| Formula | Symmetry | System | Functional | Remark | Result |
|---|---|---|---|---|---|
| dangling bond on a Ga atom back-bonded to two As and one O, near the interface between Al2O3 and GaAs(001) terminated by Ga | - | 0.8 Å into the GaAs from interface 1, the upper cation-terminated (001) face of GaAs against Al2O3, total charge 0, reaction: among the atoms of Ga-H + HF, a step that breaks Ga-H, Al-O, Al-O, O-Al and F-H and forms Ga-O, O-Al, O-Al, Al-F, Al-F, Al-O, Al-O and H-H | RPBE + transition-state theory with a kT/h prefactor | one path at one site in one model; a more direct path may be much lower; the products have a lower arrangement; not checked against measurements | log10 of the backward rate constant in s⁻¹, including ZPE correction, at 125 °C -3.8; log10 of the backward rate constant in s⁻¹, including ZPE correction, at 400 °C 3.2 |
| Co (cobalt) | Fm-3m | densely packed step exposing a triangular microfacet (step B) on the (111) facet, vicinal model: unreconstructed (331), single-height steps, terrace width = 5.0 Å | r2SCAN+rVV10 on rescaled PBEsol geometries | such dipoles came out smaller than the few measured ones | electric dipole moment of one repeat length of step (positive for work function change ΔΦ < 0) 0.195 D |
| rhombohedral LAO | R-3c | Ta dopant on a La site | HSE06 | - | r_min(Ta–O), charge state q = +2 2.00 Å; Ta off-site displacement, q = +2 0.59 Å; r_min(Ta–O), charge state q = +1 2.07 Å; Ta off-site displacement, q = +1 0.83 Å; r_min(Ta–O), charge state q = 0 2.09 Å; Ta off-site displacement, q = 0 0.81 Å |
| interstitial Y atom in hydrogenated amorphous carbon (a-C:H) containing 36 at.% H | - | ground-state site in each structural model, averaged over models | DD-PBE0 on r2SCAN geometries | not checked against measurements; the glass is a bond-switching model; an electronic state is unsure; charge or spin leaves the guest in some cells | charge-state transition level (1+/2+) referenced to the VBM 0.03 eV |
| a-In-Ga-O (cation ratio In:Ga = 2:1) | - | O atom (bonded to 2 In and 2 Ga; 3.63 Å from the defect) at an O vacancy (charge +2; the missing O was bonded to 3 In; nearest metals In at 1.8 Å, In at 2.1 Å, In at 2.5 Å, In at 3.3 Å and Ga at 3.3 Å) | r²SCAN | such values missed their lab check; a learned potential made the glass; includes a lasting rearrangement of the glass | C_Q (e²qQ/h) of ¹⁷O -3.45 MHz; asymmetry parameter of the nuclear quadrupole interaction 0.37 |
| H-terminated AlN(0001)-(2×2) with N adatoms | - | neutral B atom on Al's site, 1.00 nm² surface cell | RPBE//r2SCAN+rVV10 | r2SCAN+rVV10 missed its lab check | segregation energy from the fifth atomic layer to a covered top-layer site (negative if favourable) -0.97 eV |
| W migration along the hcp Ru (10-13)[1-210] symmetric tilt GB | - | - | r²SCAN | this method missed its lab check | Arrhenius activation energy for diffusion along [1-210], including any point-defect formation term 3.29 eV; Arrhenius activation energy for diffusion along [30-3-2], including any point-defect formation term 5.00 eV; activation energy difference relative to bulk diffusion, along the easiest direction -1.98 eV; Q_gb,min − Q_bulk + E_seg -2.26 eV |
| a-Ga-Zn-O (cation ratio Ga:Zn = 1:5) | - | O atom (neighbours Zn at 1.96 Å (which has 4 O), Zn at 1.97 Å (3 O), Zn at 2.05 Å (4 O), Zn at 2.09 Å (4 O); 2.95 Å from the defect) at an O vacancy (charge 0; the missing O was bonded to 2 Ga and 1 Zn; nearest metals Ga at 1.6 Å, Ga at 1.8 Å, Zn at 2.5 Å, Zn at 3.0 Å and Zn at 3.4 Å), spectrum broadened by 1 eV, photon energies calibrated using the experimental ZnO peak | LAK with a full core hole on r2SCAN geometries | such values missed their lab check; a learned potential made the glass | oxygen K-edge XAS onset (0.25 Mb cross-section threshold) 531.53 eV; center of gravity of the O K-edge absorption from 528 to 548 eV 538.72 eV; oxygen K-edge absorption peak energy (1st of 4 peaks) 533.2 eV; energy position of oxygen K-edge XANES peak 2 of 4 535.4 eV; energy of the 3rd of 4 peaks in the O K-edge XAS spectrum 538.9 eV; O K-edge NEXAFS peak position (4th of 4) 544.3 eV |